Calculated properties

[HSE06+D3] Cu3AsS4 (I-42m): formation energy from the elements = -0.28 eV/atom [experiment: Cu3AsS4 (enargite, Pmn21): formation enthalpy -179 kJ/mol (298.15 K)]
[r2SCAN] Mg₂RuIrSi₂ (No. 115): formation energy from the elements = -0.61 eV/atom
[HSEsol] Ag₁₅Mg₈InGe₈Se₃₂ (No. 3): formation energy from the elements = -0.55 eV/atom
[r²SCAN+U] Ni₂MoO₆ (No. 60): formation energy from the elements = -1.31 eV/atom
[r2SCAN] Cu₂WTe₂Se₂ (No. 42): formation energy from the elements = -0.25 eV/atom
[r²SCAN+rVV10] YAlSe2 (R-3m): formation energy from the elements = -1.22 eV/atom
[r2SCAN] CoNi₃Pd₂ (No. 12): formation energy from the elements = 0.06 eV/atom
[r2SCAN] LiBiSc₂Mo₆O₂₄ (No. 4): formation energy from the elements = -2.23 eV/atom
[r2SCAN] CsCo₂₀Ge₆ (No. 164): formation energy from the elements = 0.05 eV/atom
[r2SCAN] Pd₂Cu₁₀AgAu₁₁ (No. 123): formation energy from the elements = -0.08 eV/atom
[r²SCAN+rVV10] InGa₃Te₄ (No. 6): formation energy from the elements = -0.41 eV/atom
[r2SCAN] double perovskite Ca₂GdTaO₆: formation energy from the elements = -3.43 eV/atom